DFT results

Within r²SCAN, Ba3PdCu intermetallic (space group P21/m, no. 11) is found to have an interband ε2 (0.5 eV) of 53, an interband ε2 (0.75 eV) of 37, an interband ε2 (1 eV) of 28, an interband ε2 (1.25 eV) of 22, an interband ε2 (1.5 eV) of 17 and an interband ε2 (2 eV) of 10.